Calculated properties

GGA-PBEsol gives AlGa3NAs3 (space group Pm) ((001) biaxial strain, ε = -0.5%) (remark: without LO-TO splitting) a highest optical phonon frequency at Γ of 516 cm^-1.
GGA-PBEsol predicts that CrB2 (chromium diboride) (space group P6_3/mmc) (remark: without LO-TO splitting) has a highest optical phonon frequency at Γ of 1061 cm^-1.